First-principles data

| Compound | Symmetry | Theory | Result |
|---|---|---|---|
| SrMg$_{4}$Cu | Pmma | r2SCAN meta-GGA | EFG tensor eigenvalue V$_{zz}$ for Sr 2.67 ×10²¹ V/m²; EFG asymmetry parameter η at the Sr site 0.26; absolute value of eQV_zz/h at the strontium nucleus 19.7 MHz; highest Sr NQR frequency 3.26 MHz; EFG tensor eigenvalue V$_{zz}$ for Cu -0.98 ×10²¹ V/m²; EFG asymmetry parameter η at the Cu site 0.91 |
| Ag$_{4}$SF$_{4}$ | C2/m | r2SCAN meta-GGA | 4d-projected local density of states at the Fermi level per eV per silver atom 0.47; 3p-projected local density of states at the Fermi level per eV per sulfur atom 1.13; 2p-projected local density of states at the Fermi level per eV per fluorine atom 0.18 |
| CaCoN | P4/mmm | r2SCAN meta-GGA | conduction-band density-of-states effective mass 2.1 m_0; N$_{c}$ at 300 K 7.5e+19 per cm³; energy of the next same-spin conduction band above the lowest conduction band 0.00 eV; valence-band hole effective mass 0.17 m_0; density of states effective mass of holes 0.32 m_0; effective density of states in the valence band at 300 K 4.6e+18 per cm³ |
| HfZrPd$_{4}$Zn$_{2}$ | P4/mmm | r2SCAN meta-GGA | unscreened plasma frequency 5.20 eV; r.m.s. Fermi speed 5.59 ×10⁵ m/s; product of electrical resistivity ρ and carrier mean free path λ 10.6 ×10⁻¹⁶ Ω m²; minimum plasma frequency 5.18 eV; max. plasma freq. 5.21 eV; resistivity scaling figure of merit ρλ for the best axis 10.5 ×10⁻¹⁶ Ω m² |